{"formula": "TiSe (titanium monoselenide)", "sg": "Pnma, orthorhombic", "case": "(100) facet, 9.6 Å thick layer", "xc": "DFT-PBEsol", "remark": "doubtful: the cells may differ in a second way, such as a distortion that only some of them made, so their differences needn't come from the stated change", "mean distance to the nearest neighbour [Å]": 2.490, "distance between the film's outermost nuclei [Å]": 9.817, "shortest distance between two atoms [Å]": 2.452}
{"formula": "fcc indium", "xc": "DFT-PBE", "density of states within about 0.4 eV of the Fermi level [states/eV per atom]": 0.511, "shear modulus (Hill average) [GPa]": 5.55, "Young's modulus (Hill average) [GPa]": 15.79, "elastic constant C11 [GPa]": 38.44, "elastic constant C12 [GPa]": 31.88, "elastic constant C44 [GPa]": 7.89, "experiment": "In (A6, I4/mmm): shear modulus 3.68 GPa; In (I4/mmm): Young's modulus 10.7 GPa (298 K)"}
{"formula": "NiGe (nickel germanide)", "sg": "Pmmn, orthorhombic", "case": "(010) facet, 6.7 Å thick layer", "xc": "DFT-r2SCAN", "work function [eV]": 4.6}
{"formula": "Ir2Ni", "case": "slab cut parallel to the (0001) plane, ~13 Å thick ({111} of the parent cubic lattice), outermost Ir replaced by Pd", "xc": "RPBE", "density of states within about 0.2 eV of the Fermi level [states/eV per atom]": 1.450, "spin polarisation near the Fermi level [%]": -30.15, "largest spin moment on one atom [μB]": 0.506}